Calculated properties

We ran HSE06 hybrid DFT on ordered Y2Fe2In0.5Ga0.5 (C2/m) and found that its calculated electronic band gap is 0.00 eV.
When the (110) RhAsS surface (P2_13) (8.1 Å thick film) is calculated with r²SCAN+D3(BJ)-ATM, the IP is 4.51 eV.
We ran HSE06 hybrid DFT on the point defect B_{i}⁰ in Zn2AgSr3Ba3 (P31m) (27-atom simulation cell) and found that its D(E) averaged from about 0.4 eV below to about 0.4 eV above E_F is 0.906 states/eV per atom.
We ran r2SCAN meta-GGA on the point defect Se_{O} (3-fold site) in SnMn2ZnO6 (R3) (on 1 of 24 sublattice sites) and found that its net μ_spin per cell is 32 μB and its maximum spin magnetic moment on a single atom is 3.709 μB.
We ran DFT (PBEsol) on the (100) surface of tetragonal BaO2 (I4/mmm) (20.8 Å film) and found that its electron affinity χ is 1.79 eV.
We ran HISS on the (010) Ag2ThBa2Se5 surface (C2/m) (8.7 Å thick film) and found that its calculated min. direct gap is 2.569 eV.
When Pb2GeO4 (Pmc2_1) is calculated with r2SCAN meta-GGA, the E_form is -1.19 eV atom⁻¹.
We ran r2SCAN meta-GGA on the point defect Ni_{Au}⁰ (10-fold site) in Au8Ni4Ba (I4/mmm) (26-atom simulation cell) and found that its D(E) averaged from about 0.4 eV below to about 0.4 eV above E_F is 0.899 states/eV per atom.
We ran HSE06 hybrid DFT on the (100) surface of ScPtCu (I4mm) (6.7 Å film) and found that its D(E) averaged from about 0.2 eV below to about 0.2 eV above E_F is 0.374 states/eV per atom.
When the point defect Br_{F} in a sheet of CuF3 (on 1 of 24 sublattice sites) is calculated with MS1 (remark: doubtful: it includes the strain energy of another functional's geometry), the substitutional energy is 1.57 eV.
We ran DFT (PBEsol) on Li substituting for Zn in Ti2Ir2Co2ZnGa (P-4m2) (1 in 4) and found that its substitutional energy is 0.36 eV.
We ran r²SCAN+SOC on the point defect In_{Pd}⁰ in InPd2Hf (P4/mmm) (32-atom simulation cell) and found that its D(E) averaged from about 0.4 eV below to about 0.4 eV above E_F is 0.397 states/eV per atom.
When Sc6As2Se3S (C2) is calculated with DFT (PBEsol), the E_form is -1.69 eV atom⁻¹.
We ran r²SCAN+rVV10 on a sheet of TaSe2 (P-6m2) (thickness 1 layer) and found that its D(E) averaged from about 0.2 eV below to about 0.2 eV above E_F is 0.780 states/eV per atom.
When the (100) GaRh2V surface (I4/mmm) (7.8 Å thick film) is calculated with MACE-MPA-0 (machine-learned potential), the surface energy per unit area is 1.92 J/m^2.
We ran SevenNet-0 (machine-learned potential) on the point defect Vac_{Ge}⁰ (next to 3 C and 1 Si) in GeSi3C (Cm) (40-atom cell, μ_i = μ_i(pure element)) and found that its E_form is 2.70 eV.
We ran r2SCAN meta-GGA on the point defect Ag_{Pd} in PdNaKSe2 (Cmc2_1) (on 1 of 6 sublattice sites) and found that its substitutional energy is 0.98 eV.
We ran TM on chalcopyrite CdGeP2 and found that its calculated largest eigenvalue gap in the neighborhood of the Fermi level is 1.083 eV and its calculated E_LUMO − E_HOMO is 1.083 eV. When CdGeP2 (I-42d) is measured, the band gap is 1.72 eV (chalcopyrite, 298 K, direct).
When Ir5Fe (Cm) is calculated with DFT (PBEsol) (remark: without LO-TO splitting), the ω_max(Γ) is 236 1/cm.
We ran DFT (PBEsol) on Y3InO (P63/mmc) and found that its D(E) averaged from about 0.4 eV below to about 0.4 eV above E_F is 0.822 states/eV per atom.
We ran HSE06 hybrid DFT on the point defect Hg_{In} in InPt7 (Fm-3m) (on 1 of 4 sublattice sites) (remark: doubtful) and found that its substitutional energy is 1.64 eV.
When the (110) Cs5HBr4 surface (I4/mmm) (10.7 Å thick film) is calculated with mBEEF, the calculated electronic band gap is 3.09 eV.
When PbSnTi2Ta4 (C2) is calculated with HSE06 hybrid DFT (remark: doubtful: it includes the strain energy of another functional's geometry), the E_form is -0.05 eV atom⁻¹.
We ran r2SCAN meta-GGA on GaCuSTe (Cc) and found that its V/N is 22.6 Å³/atom.
We ran r²SCAN+D3(BJ) on a sheet of MoCu2Cl6 (R-3) (thickness of 2 layers) and found that its magnetic moment per atom is 0.22 Bohr magnetons per atom.
When a neutral O interstitial in HfZr3Sb2As2 (P3m1) (32-atom cell) is calculated with HSE06 hybrid DFT, the D(E) averaged from about 0.4 eV below to about 0.4 eV above E_F is 0.269 states/eV per atom.
When SnCdK2S4 (I-42m) is calculated with PET-OMat-S (machine-learned potential), the E_form is -0.86 eV atom⁻¹.
We ran SevenNet-l3i5 (machine-learned potential) on the point defect Ga_{Zn} (9-fold site) in Zn5PtY2 (P2_1/m) (on 1 of 20 sublattice sites) and found that its substitutional energy is -0.38 eV.
We ran r2SCAN meta-GGA on the point defect Vac_{Ga}⁰ in GaPtBa (P2_13) (24-atom cell, μ_i = μ_i(pure element)) (remark: doubtful: it includes the strain energy of another functional's geometry) and found that its E_form is 2.18 eV.
When ordered Sn0.5Ge0.5SSe (P222) is calculated with PET-MAD-S 1.6+D3(BJ) (machine-learned potential) (remark: doubtful: it relaxed to a cell whose proportions differ from the given one's by over 8%), the E_form is -0.35 eV atom⁻¹.
When MnAl3Zn2S8 (R-3m) is calculated with DFT (PBEsol), the D(E) averaged from about 0.4 eV below to about 0.4 eV above E_F is 0.241 states/eV per atom, the spin polarization near E_F is -67.79 % and the maximum spin magnetic moment on a single atom is 2.065 μB.
When Pt7SbS8 (P1) (far pair) is calculated with HSE06 hybrid DFT, the calculated E_LUMO − E_HOMO is 0.000 eV.